Simulation summary

compound; functional; remark; E − E(Pm) [meV per atom]
2H-Si₀.₅Ge₀.₅; PBE+D2; doubtful: it includes the strain energy of another functional's geometry; 13.32